CoRh3Zn2 (space group P4/mmm); r2SCAN meta-GGA; plasma energy: 5.39 eV; vF,rms: 5.70 ×10⁵ m/s; bulk resistivity × electron mean free path: 11.4 ×10⁻¹⁶ Ω m²; ħω_p,min: 4.76 eV; largest intraband plasma frequency: 5.67 eV; figure of merit ρλ along the optimal transport axis: 9.86 ×10⁻¹⁶ Ω m²
triclinic C₁₅H₁₄BrCuN₃O₂ (space group No. 2); HSE06 hybrid DFT; maximum magnitude of the atomic-sphere moment μ(Cu): 0.70 μB
orthorhombic Al₂Au₄Y₃ (space group No. 38); r2SCAN meta-GGA; colour parameter L*: 78; CIELAB a* (+ red, − green): 1; colour coordinate b*: 1; CIELAB chroma C*: 1
hexagonal CPZr₂ (space group No. 194); r2SCAN meta-GGA; mean imaginary dielectric constant ε₂ due to interband transitions at wavelengths of 800 to 2500 nm: 8.8
cubic Ce₃S₄Y (space group No. 221); HSE06 hybrid DFT; calculated energy band gap: 0.0 eV
orthorhombic LaS₃Yb (space group No. 63); r2SCAN meta-GGA; net spin moment: 0.0 μB/atom
Pb2CuO2IBr (space group Cm); r2SCAN+rVV10; hole density-of-states effective mass: 1.5 m_e; NV (300 K): 4.8e+19 cm^-3; energy separation to the next valence band of the same spin: 0.18 eV
monoclinic Ag₂Si₄Y₃ (space group No. 12); r2SCAN meta-GGA; mean Bader basin volume V_Bader of Y: 15.9 Å^3; mean Bader basin volume V_Bader of Ag: 22.7 Å^3; mean Bader basin volume V_Bader of Si: 22.1 Å^3
orthorhombic NiRu₂Sc₆ (space group No. 69); r2SCAN meta-GGA; site-projected magnetic moment of Ni: 0.70 μB; site-projected magnetic moment of Ru: 0.16 μB
monoclinic As₃S₂Sc₆Se (space group No. 12); r2SCAN meta-GGA; N(EF): 0.38 per eV per atom
orthorhombic BCuSe₂ (space group No. 33); HSE06 hybrid DFT; calculated smallest direct band-gap energy Eg,dir: 2.92 eV; calculated fundamental gap including spin–orbit effects: 2.57 eV
Mg4PdGa (space group C2/c); r2SCAN meta-GGA; real part ε1 of the complex permittivity for 633 nm light: -17; imaginary part of the relative permittivity at 633 nm: 18